DFT results

compound; symmetry; system; theory; remark; avg. mh* at the HSE06 level [m₀]
Ca7 N6 Zr1; Ibam; -; HSE06 with spin-orbit coupling where it matters, averaged at 300 K, over all directions; -; 2.08
rhombohedral perovskite HgTiO3; R-3c; -; HSE06 with spin-orbit coupling where it matters, averaged at 300 K; -; 2.67
Ag3 Hg1 O4 V1; P1; -; HSE06 with spin-orbit coupling where it matters, averaged at 300 K, over all directions; -; 0.89
Sr1 Te2 Tl2; P4/nmm; -; HSE06 with spin-orbit coupling where it matters, averaged at 300 K, over all directions; -; 0.29
As2 Mg2 Zn1; Fdd2; carriers: both; HSE06 with spin-orbit coupling where it matters, averaged at 300 K, over all directions; -; 0.42
Be3 N4 W1; P-43m; carriers: holes; HSE06 with spin-orbit coupling where it matters, averaged at 300 K; -; 0.92
Cu2 Na1 O4 Y1; I4/mmm; -; HSE06 with spin-orbit coupling where it matters, averaged at 300 K; without spin-orbit coupling; 0.64
Sr3PbO4; Fmm2; -; HSE06 with spin-orbit coupling where it matters, averaged at 300 K, over all directions; -; 0.46
F13 H8 K6 Mg7 Na1; Cm; -; HSE06 with spin-orbit coupling where it matters, averaged at 300 K, over all directions; -; 1.57
As1 Ga1 S1 Zn1; Pmm2; carriers: holes; HSE06 with spin-orbit coupling where it matters, averaged at 300 K, over all directions; -; 0.25
Cs2 F6 K1 Tl1; Fm-3m; -; HSE06 with spin-orbit coupling where it matters, averaged at 300 K; -; 3.17
Ca1 Cr3 O4; Pm-3n; carriers: holes; HSE06 with spin-orbit coupling where it matters, averaged at 300 K, over all directions; without spin-orbit coupling; 6.86
Ge1 S2; P42/nmc; -; HSE06 with spin-orbit coupling where it matters, averaged at 300 K, over all directions; -; 1.09
Cr2 O7 Y2; I41/a; -; HSE06 with spin-orbit coupling where it matters, averaged at 300 K, over all directions; without spin-orbit coupling; 4.13
CoSbSe; P213; carriers: both; HSE06 with spin-orbit coupling where it matters, averaged at 300 K, over all directions; -; 0.36
Cs2KBiF6; Fm-3m; -; HSE06 with spin-orbit coupling where it matters, averaged at 300 K; -; 3.33